First-principles data

Q: What does r2SCAN give for a (1 0 1) slab of La$_{2}$Ti$_{3}$VO$_{10}$ (I-4m2) (outermost layer TiO, subsurface O and O and, on the other side, outermost layer O, subsurface TiO, O, TiO and VO)?
A: The average surface formation energy is 1.20 J m⁻² and the mean surface stress (f$_{xx}$ + f$_{yy}$)/2 (tension positive) is 2.0 N/m.

Task: estimate the r2SCAN result for a (1 0 0) slab of Mg$_{2}$VRh$_{5}$B$_{2}$ (P4/mbm) (outermost layer B, subsurface Rh and, on the other side, outermost layer Mg, subsurface Rh).
Answer: average surface formation energy 2.15 J m⁻² and mean surface stress (f$_{xx}$ + f$_{yy}$)/2 (tension positive) 0.6 N/m

Task: estimate the r2SCAN result for a (1 0 1) slab of Sc$_{2}$Mg$_{2}$CuAgAu$_{2}$ (P-4m2) (outermost layer half a layer of CuAg, subsurface 2 Sc and, on the other side, outermost layer half a layer of CuAg, subsurface 2 Mg).
Answer: average surface formation energy 1.26 J m⁻² and mean surface stress (f$_{xx}$ + f$_{yy}$)/2 (tension positive) 1.3 N/m

Task: estimate the r2SCAN result for the (010) surface of orthorhombic KCdF3 (Pnma) (ending in KF over F and, on the other side, ending in F over Cd).
Answer: average surface formation energy 0.47 J m⁻², offset of the empty surface band minimum below the bulk CBM 0.29 eV and mean surface stress (f$_{xx}$ + f$_{yy}$)/2 (tension positive) 0.5 N/m

Q: What does r2SCAN give for a (20-21) slab of LaCo$_{6}$Si$_{4}$ (P-6m2) (outermost layer Si, subsurface Co$_{2}$Si$_{2}$ and, on the other side, outermost layer CoSi, subsurface Co)?
A: The average surface formation energy is 1.87 J m⁻² and the mean surface stress (f$_{xx}$ + f$_{yy}$)/2 (tension positive) is 1.5 N/m.

Q: What does r2SCAN give for the (112) surface of PrIrP (I41md) (ending in Ir over Pr and, on the other side, ending in P over Pr)?
A: The average surface formation energy is 1.15 J m⁻² and the mean surface stress (f$_{xx}$ + f$_{yy}$)/2 (tension positive) is 0.8 N/m.

Task: estimate the r2SCAN result for a (2 1 1) slab of Y$_{4}$C$_{3}$ (I-43d) (outermost layer half a layer of Y, subsurface Y and C).
Answer: average surface formation energy 1.52 J m⁻² and mean surface stress (f$_{xx}$ + f$_{yy}$)/2 (tension positive) 1.6 N/m

Q: What does r2SCAN give for the (101) surface of Sr3CaIr2O9 (P21/c) (ending in O over Sr3O and, on the other side, ending in 3 O over CaIr2)?
A: The average surface formation energy is 1.22 J m⁻² and the mean surface stress (f$_{xx}$ + f$_{yy}$)/2 (tension positive) is 1.3 N/m.

Task: estimate the r2SCAN result for the (100) surface of Ni3Ge2 (Pmma) (ending in NiGe2 over 2 Ni and, on the other side, ending in 2 Ni over NiGe2).
Answer: average surface formation energy 1.83 J m⁻² and mean surface stress (f$_{xx}$ + f$_{yy}$)/2 (tension positive) 1.4 N/m

Q: What does r2SCAN+rVV10 give for the (111) surface of Ag3TaTe4 (P-43m) (ending in Ta over 4 Te and, on the other side, ending in 3 Ag over 4 Te)?
A: The average surface formation energy is 0.60 J m⁻² and the mean surface stress (f$_{xx}$ + f$_{yy}$)/2 (tension positive) is 0.2 N/m.

Q: What does r2SCAN give for the (0001) surface of SmAuSn (P63mc) (ending in half a plane of Sm over Au and, on the other side, ending in half a plane of Sm over Sn)?
A: The average surface formation energy is 1.28 J m⁻² and the mean surface stress (f$_{xx}$ + f$_{yy}$)/2 (tension positive) is 0.6 N/m.

Q: What does r2SCAN give for a (1 1 0) slab of alpha-ZrSb$_{2}$ (outermost layer Sb, subsurface 2 Sb and, on the other side, outermost layer Sb, subsurface Sb and Zr)?
A: The average surface formation energy is 0.90 J m⁻² and the mean surface stress (f$_{xx}$ + f$_{yy}$)/2 (tension positive) is 0.5 N/m.

Task: estimate the r2SCAN result for a (1 0 0) slab of Sc$_{4}$Ir$_{7}$Ge$_{6}$ (Im-3m) (outermost layer Sc$_{4}$Ir$_{2}$, subsurface Ge and, on the other side, outermost layer Ge, subsurface Ir$_{5}$Ge$_{4}$).
Answer: average surface formation energy 2.10 J m⁻² and mean surface stress (f$_{xx}$ + f$_{yy}$)/2 (tension positive) 2.3 N/m

Q: What does r2SCAN give for a (1 1 0) slab of Gd$_{2}$Au$_{2}$Sn (P4/mbm) (outermost layer 2 Sn, subsurface Gd and, on the other side, outermost layer Gd, subsurface Au)?
A: The average surface formation energy is 1.15 J m⁻² and the mean surface stress (f$_{xx}$ + f$_{yy}$)/2 (tension positive) is 1.0 N/m.

Q: What does r2SCAN give for a (10-11) slab of ZnAlPSe (R3m) (outermost layer Se, subsurface Al and, on the other side, outermost layer Zn, subsurface P)?
A: The average surface formation energy is 1.03 J m⁻² and the mean surface stress (f$_{xx}$ + f$_{yy}$)/2 (tension positive) is 0.3 N/m.

Measurements on Ti (phase not stated) find a mean surface energy of 1.7 J/m² (high temperature, printed temperature unit doubtful).
Task: estimate the r2SCAN result for a (0001) slab of Ti (P6/mmm) (outermost layer Ti, subsurface 2 Ti and, on the other side, outermost layer 2 Ti, subsurface Ti).
Answer: average surface formation energy 2.38 J m⁻² and mean surface stress (f$_{xx}$ + f$_{yy}$)/2 (tension positive) 1.7 N/m

Task: estimate the r2SCAN+rVV10 result for a (0 0 1) slab of TlAlBr$_{4}$ (P2/c) (outermost layer half a layer of Tl, subsurface Br).
Answer: average surface formation energy 0.18 J m⁻² and mean surface stress (f$_{xx}$ + f$_{yy}$)/2 (tension positive) -0.2 N/m

Q: What does r2SCAN give for a (1 0 0) slab of Ca$_{3}$Au$_{3}$In (Pnma) (outermost layer Ca, subsurface In and, on the other side, outermost layer Ca, subsurface Ca and Au)?
A: The average surface formation energy is 0.83 J m⁻² and the mean surface stress (f$_{xx}$ + f$_{yy}$)/2 (tension positive) is 0.8 N/m.

Q: What does r2SCAN give for a (10-12) slab of Ti$_{3}$CrC$_{2}$As$_{2}$ (P3m1) (outermost layer TiAs, subsurface half a layer of C, TiAs and Ti and, on the other side, outermost layer half a layer of C, subsurface Cr)?
A: The average surface formation energy is 1.67 J m⁻² and the mean surface stress (f$_{xx}$ + f$_{yy}$)/2 (tension positive) is 2.0 N/m.

Task: estimate the r2SCAN result for a (1 1 1) slab of cubic Laves phase ZrMo$_{2}$ (outermost layer 3 Mo, subsurface Zr and, on the other side, outermost layer Zr, subsurface Mo).
Answer: average surface formation energy 2.88 J m⁻² and mean surface stress (f$_{xx}$ + f$_{yy}$)/2 (tension positive) 1.9 N/m

Q: What does r2SCAN give for a (10-10) slab of CaCdSn (P-62m) (outermost layer half a layer of Cd, subsurface Sn and, on the other side, outermost layer half a layer of Cd, subsurface CaCdSn)?
A: The average surface formation energy is 0.89 J m⁻² and the mean surface stress (f$_{xx}$ + f$_{yy}$)/2 (tension positive) is 0.5 N/m.

Task: estimate the r2SCAN result for a (1 1 1) slab of A15 Cr$_{3}$Si (outermost layer Si, subsurface 3 Cr and, on the other side, outermost layer 3 Cr, subsurface Si).
Answer: average surface formation energy 2.49 J m⁻² and mean surface stress (f$_{xx}$ + f$_{yy}$)/2 (tension positive) -1.2 N/m

Task: estimate the r2SCAN result for a (10-11) slab of Mg$_{15}$Si (P-6m2) (outermost layer Mg$_{3}$Si, subsurface 4 Mg and, on the other side, outermost layer 4 Mg, subsurface 4 Mg and 4 Mg).
Answer: average surface formation energy 0.68 J m⁻² and mean surface stress (f$_{xx}$ + f$_{yy}$)/2 (tension positive) 1.1 N/m

Q: What does r2SCAN give for the (10-10) surface of Zr4SbAsP2 (P-6m2) (ending in Sb (out of Zr2Sb) over 2 Zr (out of Zr2As) and 2 P and, on the other side, ending in As (out of Zr2As) over 2 Zr (out of Zr2Sb) and 2 P)?
A: The average surface formation energy is 1.31 J m⁻² and the mean surface stress (f$_{xx}$ + f$_{yy}$)/2 (tension positive) is 1.3 N/m.

Task: estimate the r2SCAN+rVV10 result for a (1 1 -1) slab of CdSnSbP (Cc) (outermost layer half a layer of Sb, subsurface Cd and, on the other side, outermost layer half a layer of Sb, subsurface Sn, Sb and Sn).
Answer: average surface formation energy 0.71 J m⁻² and mean surface stress (f$_{xx}$ + f$_{yy}$)/2 (tension positive) 0.6 N/m

In the lab, CaCO3 (R-3c) shows a surface energy of 0.23 J/m² (experimental).
Task: estimate the r2SCAN result for a (10-10) slab of CaCO$_{3}$ (P321) (outermost layer O, subsurface CaCO).
Answer: average surface formation energy 0.68 J m⁻², height of occupied surface states above the valence-band maximum (VBM) 0.62 eV and mean surface stress (f$_{xx}$ + f$_{yy}$)/2 (tension positive) 0.0 N/m

Q: What does r2SCAN give for a (1 0 3) slab of Ca$_{6}$MgAl (I4/mmm) (outermost layer Mg, subsurface Ca and, on the other side, outermost layer Ca, subsurface Ca, Ca and Al)?
A: The average surface formation energy is 0.65 J m⁻² and the mean surface stress (f$_{xx}$ + f$_{yy}$)/2 (tension positive) is 0.4 N/m.

Q: What does r2SCAN give for a (1 0 0) slab of Y$_{2}$Sc$_{2}$O (P4/mmm) (outermost layer YScO, subsurface YSc and, on the other side, outermost layer YSc, subsurface YScO)?
A: The average surface formation energy is 1.08 J m⁻² and the mean surface stress (f$_{xx}$ + f$_{yy}$)/2 (tension positive) is 1.3 N/m.

Task: estimate the r2SCAN result for a (0 0 1) slab of Ca$_{5}$Au$_{3}$ (I4/mcm) (outermost layer Au, subsurface 2 Ca and, on the other side, outermost layer 2 Ca, subsurface CaAu$_{2}$).
Answer: average surface formation energy 0.58 J m⁻² and mean surface stress (f$_{xx}$ + f$_{yy}$)/2 (tension positive) -0.5 N/m

Task: estimate the r2SCAN result for a (0 1 0) slab of Cu$_{2}$CdSnSe$_{2}$S$_{2}$ (Fmm2) (outermost layer S, subsurface 2 Cu and, on the other side, outermost layer CdSnSe$_{2}$, subsurface S).
Answer: average surface formation energy 0.48 J m⁻² and mean surface stress (f$_{xx}$ + f$_{yy}$)/2 (tension positive) 0.5 N/m

Q: What does r2SCAN give for a (1 1 1) slab of CsCl-type VRu (outermost layer Ru, subsurface V and, on the other side, outermost layer V, subsurface Ru)?
A: The average surface formation energy is 2.79 J m⁻² and the mean surface stress (f$_{xx}$ + f$_{yy}$)/2 (tension positive) is 2.0 N/m.

Task: estimate the r2SCAN result for a (0 1 0) slab of HfZr$_{3}$Ga$_{2}$ (Fmm2) (outermost layer HfZr, subsurface Zr and, on the other side, outermost layer Zr, subsurface 2 Ga).
Answer: average surface formation energy 2.05 J m⁻² and mean surface stress (f$_{xx}$ + f$_{yy}$)/2 (tension positive) 1.6 N/m